Computed values

formula  space group  case  functional  result
TlInZnSiTe4  I222  uniaxial [100] strain of +1.5%  HSE06  calculated lowest direct band-gap energy E_dir 0.642 eV; energy difference ΔE with respect to the unstrained lattice 1.179 meV atom⁻¹; tension-positive uniaxial stress 0.812 GPa
Zr2Sn2PtS10  P-3m1  at a pressure of 1 GPa  TASK  calculated lowest direct band-gap energy E_dir 1.704 eV
Sc3In3GaN7  R3m  under biaxial strain of +1% in the (0001) plane  HSE06  calculated lowest direct band-gap energy E_dir 2.070 eV
Sr3VPO8  R3m  -  HSE06  calculated lowest direct band-gap energy E_dir 5.705 eV